First-principles data

B5AsP4 [C2221], (310) surface by r2SCAN+rVV10 => γ_surf 2.42 J m⁻²
tetragonal Ni3Rh2AgGa4Bi [P4/nmm, #129], (001) surface, spin polarisation off by DFT-r2SCAN => γ_surf 0.32 J m⁻²
monoclinic YThSi2 [C2/c, #15], (221) surface by DFT-r2SCAN => γ_surf 1.12 J m⁻²
monoclinic Zn8(NH2)3(OH)2F11 [Pm, #6], (100) surface by DFT-r2SCAN => γ_surf 0.37 J m⁻²
V3Be2Si [Cmcm], (043) surface by DFT-r2SCAN => γ_surf 3.07 J m⁻²
PbNd3Sb4Se4S8 [P1], (20-1) surface by r2SCAN+rVV10 => γ_surf 0.53 J m⁻²
orthorhombic NdScNi [Pnma, #62], (112) surface, spin polarisation off by r2SCAN+rVV10 => γ_surf 1.32 J m⁻²
tetragonal LaRh2Si2 [I4/mmm, #139], (103) surface by DFT-r2SCAN => γ_surf 1.39 J m⁻²
orthorhombic BaSr3Hf2O7S [Cmmm, #65], (010) surface by DFT-r2SCAN => γ_surf 1.12 J m⁻²
monoclinic CaNd3Ru4O12 [Pm, #6], (12-1) surface by DFT-r2SCAN => γ_surf 1.47 J m⁻²
tetragonal Hf3Ge [I-4, #82], (100) surface by DFT-r2SCAN => γ_surf 1.98 J m⁻²
cubic BaSrMgWO6 [F-43m, #216], (100) surface by DFT-r2SCAN => γ_surf 1.27 J m⁻²